Calculated properties

| formula | space group | theory | result |
|---|---|---|---|
| SrMgSb | #139 | r2SCAN meta-GGA | ρ_calc 4.353 g/cm^3; average nearest-neighbor distance ⟨d_NN⟩ 3.194 angstrom; lattice constant a 4.608 angstrom; unit-cell parameter c 16.79 angstrom; average of the 12 shortest interatomic distances from the Mg site 3.340 angstrom |
| Sc4RhNi2Ga | #166 | r2SCAN meta-GGA | ρ_calc 5.817 g/cm^3; average nearest-neighbor distance ⟨d_NN⟩ 2.757 angstrom; lattice constant a 4.553 angstrom; unit-cell parameter c 22.41 angstrom; average of the 14 shortest interatomic distances from the Ni site 2.978 angstrom |
| CeAsSb | P4/nmm | DFT (PBEsol) | ρ_calc 7.621 g/cm^3; average nearest-neighbor distance ⟨d_NN⟩ 2.910 angstrom; lattice constant a 4.172 angstrom; unit-cell parameter c 8.431 angstrom; average of the 9 shortest interatomic distances from the Ce site 3.117 angstrom |
| Fe2Pt | #164 | DFT (PBEsol) | ρ_calc 13.19 g/cm^3; average nearest-neighbor distance ⟨d_NN⟩ 2.518 angstrom; lattice constant a 4.172 angstrom; unit-cell parameter c 5.126 angstrom; average of the 14 shortest interatomic distances from the Pt site 2.730 angstrom |